DFT results

Dy₀.₉Si₀.₁O₁.₅₅/4H-SiC gate stack by r2SCAN with hybrid band edges (remark: a learned potential made the glass; this method failed a lab check: barrier for electrons; 4f levels left out) → band offset CBM(Dy₀.₉Si₀.₁O₁.₅₅) − CBM(4H-SiC) 0.366 eV
ScGa2 on Ge(110) by r2SCAN with HSE06 band edges (remark: this method failed its lab check) → n-type Schottky barrier height 0.46 eV, p-type Schottky barrier height 0.19 eV
Pd₂Si deposited on AlGaSb₂(001) by r2SCAN with HSE06 band edges (remark: this method failed a lab check: a barrier's change between two contacts on one III–V crystal; this method failed a lab check: a barrier's change between two nitrides or other such compounds on Si or Ge) → n-type Schottky barrier height 0.41 eV, p-type Schottky barrier height 0.44 eV
Al₀.₅Sm₀.₅O₁.₀₉N₀.₂₇/Si gate stack by r2SCAN with hybrid band edges (remark: a learned potential made the glass; this method failed its lab check; 4f levels left out) → band offset CBM(Al₀.₅Sm₀.₅O₁.₀₉N₀.₂₇) − CBM(Si) 1.303 eV, band offset VBM(Si) − VBM(Al₀.₅Sm₀.₅O₁.₀₉N₀.₂₇) 2.246 eV